DFT results

With rVV10, we obtain for 2H-WSe2 [P63/mmc] (applied [11-20]–[0001] shear of +1.5%) a minimum optical phonon frequency ω_min at the Γ point (imaginary modes negative) of 20.47 cm^-1.
With DFT (r2SCAN), we obtain for Ga2PAs [Pmn21] (remark: without LO-TO splitting) a highest optical phonon frequency at Γ of 371 cm^-1.
Calculations on AlBN2 [Pmc21] (-3.6% biaxial strain in (100), no Poisson relaxation) with optPBE-vdW yield a computed smallest direct gap of 4.822 eV.
Calculations on Rb3NbSeTe3 [R3m] (+2.4% biaxial strain in the (0001) plane, other dimensions held) with DFT (PBEsol) yield a computed energy gap of 1.23 eV.
Calculations on HfTi2S6 [R-3] with DFT (r2SCAN) yield a computed energy gap of 0.51 eV.
With hybrid DFT (HSE06), we obtain for Li2TlI3 [P-4m2] (at 4 GPa) a computed smallest direct gap of 4.107 eV.
With PET-OMAD-S (machine-learned potential), we obtain for HfTaAg [P4/nmm] a bulk modulus K of 134 GPa.
Calculations on AuAlS2 [P2/c] (+1.5% uniaxial deformation along [001]) with DFT (r2SCAN) yield a minimum optical phonon frequency ω_min at the Γ point (imaginary modes negative) of 47.64 cm^-1.
With PET-OMat-S (machine-learned potential), we obtain for Y5InN6 [P2/m] (+2.4% biaxial strain in (010), no Poisson relaxation) (remark: without LO-TO splitting) a highest optical phonon frequency at Γ of 522 cm^-1.
With rMS-RPBEl, we obtain for Ti2MoAlC2 [P3m1] (remark: doubtful: it includes the strain energy of another functional's geometry) a ΔHf of -0.62 eV atom⁻¹.
With DFT-LDA, we obtain for NbAl5 [P6322] (remark: doubtful: it includes the strain energy of another functional's geometry) a ΔHf of -0.21 eV atom⁻¹.
Calculations on Sn3Ge5 [P-43m] with DFT (PBEsol) yield a minimum optical phonon frequency ω_min at the Γ point (imaginary modes negative) of 50.10 cm^-1.